Calculated properties

Compound	Symmetry	Theory	Result
Ti2Si	I4/mcm, #140	r2SCAN with the coupling to phonons	r2SCAN electronic specific heat coefficient γ, including any spin-orbit correction 3.66 mJ/(mol K²)
Ag3SrO4	Pm-3n, #223	r²SCAN	atomic volume 13.9 Å³ per atom
Ti2Ca3O7	Cmc21, #36	r²SCAN	maximum directional lattice thermal conductivity at 300 K from the Boltzmann transport equation with r2SCAN 3.56 W m⁻¹ K⁻¹
Pt5MnP	P4/mmm, #123	r²SCAN	atomic volume 15.1 Å³ per atom